First-principles data

compound	method	remark	log10 of the forward rate coefficient in s⁻¹ per surface site at 200 °C, for unit coverages of the reactants	log10 of the forward rate coefficient in s⁻¹ per surface site at 300 °C, for unit coverages of the reactants	log10 of the forward rate coefficient in s⁻¹ per surface site at 400 °C, for unit coverages of the reactants	log10 kb (s⁻¹ per site, unit coverages) at 300 °C
reaction Ir(EtCp)* + O* → Ir* + cyclo[C(CH2CH3)(O)CHCHCHCH]* on Ir(100)	harmonic transition-state theory on r2SCAN+rVV10//rev-vdW-DF2	the same calculation in rev-vdW-DF2 missed its lab check on barriers; only an estimate, as no saddle converged	-17.8	-12.6	-8.9	-5.0